Computed values

Th2RuIr3Si4 (P-4m2) by r²SCAN => absorption of a small sphere in water (400 to 700 nm) 12 μm²/μm³, absorption of a small sphere in water (700 to 1350 nm) 6.4 μm²/μm³
tetragonal ErPt2Si2 (I4/mmm) by r²SCAN => absorption of a small sphere in water (400 to 700 nm) 22 μm²/μm³, absorption of a small sphere in water (700 to 1350 nm) 5.8 μm²/μm³
cubic SrCaZnIn (F-43m) by r²SCAN => absorption of a small sphere in water (400 to 700 nm) 26 μm²/μm³, absorption of a small sphere in water (700 to 1350 nm) 8.0 μm²/μm³
tetragonal NiPdCuAl (I-4m2) by r²SCAN => absorption of a small sphere in water (400 to 700 nm) 20 μm²/μm³, absorption of a small sphere in water (700 to 1350 nm) 5.0 μm²/μm³
tetragonal Ca4PdAu (P4/mmm) by r²SCAN => absorption of a small sphere in water (400 to 700 nm) 59 μm²/μm³, absorption of a small sphere in water (700 to 1350 nm) 5.2 μm²/μm³
orthorhombic Ta2Rh3Pt3 (Pmmm) by r²SCAN => absorption of a small sphere in water (400 to 700 nm) 6.1 μm²/μm³, absorption of a small sphere in water (700 to 1350 nm) 3.4 μm²/μm³
tetragonal Ca2ZnIn8 (P4/mmm) by r²SCAN => absorption of a small sphere in water (400 to 700 nm) 11 μm²/μm³, absorption of a small sphere in water (700 to 1350 nm) 2.0 μm²/μm³
tetragonal Ti2WSn (P4/mmm) by r²SCAN => absorption of a small sphere in water (400 to 700 nm) 10 μm²/μm³, absorption of a small sphere in water (700 to 1350 nm) 3.6 μm²/μm³
hexagonal Hf6RuBi2 (P-62m) by r²SCAN => absorption of a small sphere in water (400 to 700 nm) 13 μm²/μm³, absorption of a small sphere in water (700 to 1350 nm) 4.8 μm²/μm³
tetragonal Ba2FeO4 (I4/mmm) by r2SCAN+U => absorption of a small sphere in water (400 to 700 nm) 9.4 μm²/μm³, absorption of a small sphere in water (700 to 1350 nm) 10 μm²/μm³
monoclinic Pd2AgAl8 (C2/m) by r²SCAN => absorption of a small sphere in water (400 to 700 nm) 8.7 μm²/μm³, absorption of a small sphere in water (700 to 1350 nm) 3.8 μm²/μm³
orthorhombic CuZnSe2 (Pmn21) by r²SCAN => absorption of a small sphere in water (400 to 700 nm) 13 μm²/μm³, absorption of a small sphere in water (700 to 1350 nm) 27 μm²/μm³
tetragonal Ti5NbSb2 (P-4m2) by r²SCAN => absorption of a small sphere in water (400 to 700 nm) 16 μm²/μm³, absorption of a small sphere in water (700 to 1350 nm) 4.5 μm²/μm³
rhombohedral Sc4Ir2Al (R-3m) by r²SCAN => absorption of a small sphere in water (400 to 700 nm) 14 μm²/μm³, absorption of a small sphere in water (700 to 1350 nm) 7.0 μm²/μm³
cubic Rb2AgPbF6 (Fm-3m) by r²SCAN => absorption of a small sphere in water (400 to 700 nm) 1.1 μm²/μm³, absorption of a small sphere in water (700 to 1350 nm) 35 μm²/μm³
BaRh4B (P6/mmm) by r²SCAN => absorption of a small sphere in water (400 to 700 nm) 15 μm²/μm³, absorption of a small sphere in water (700 to 1350 nm) 4.5 μm²/μm³